| crystal | space group | system | theory | result |
|---|---|---|---|---|
| Zn2SrK2S4 | C2/m, monoclinic | - | PBEsol | theoretical VBM–CBM gap 2.1 eV |
| AlSc2YN4 | C2/m, monoclinic | +2% biaxial strain in the (010) plane | r2SCAN | effective mass of electrons 0.34 m_0 |
| LaCoPdSb2 | P4/nmm | - | r2SCAN | cell parameter a 4.559 Å; length of lattice vector c 10.12 Å; mass density 8.654 g/cm3; mean NN distance 2.721 Å |
| Fe3CrTe4 | P-43m, cubic | -2% biaxial strain in the (001) plane | PBEsol | strain-induced change in total energy 1.790 meV atom⁻¹; avg. in-plane stress (+ = tension) -0.710 GPa |
| Ga2Au2Sr | Fddd, orthorhombic | on the lattice of SrRh2Ga2 | mBEEF | electronic DOS in a window of about ±0.2 eV centered on the Fermi energy 0.426 states/eV per atom |
| Zr2N2O | I4/mmm, tetragonal | +3% biaxial strain in the (100) plane | DSH | theoretical VBM–CBM gap 3.6 eV |
| Sn2Mn3Se2 | R-3m, rhombohedral | spins ferromagnetic | r2SCAN | electronic DOS in a window of about ±0.4 eV centered on the Fermi energy 0.597 states/eV per atom; spin polarization around the Fermi energy -2.19 %; largest local magnetic moment (spin contribution) 2.781 μB |
| Sn2MgAs2 | Cmc21, orthorhombic | - | PBEsol | average volume per atom 24 A^3/atom |